Computed values

Within HSE12s, the Ta5Ru6Pt (001) surface (Immm, No. 71) (12.7 Å film) is found to have a calculated bandgap energy of 0.00 eV. Within HSE12s, the InSbSe2 (10-10) surface (R-3m, No. 166) (12.0 Å film) is found to have a calculated bandgap energy of 0.45 eV.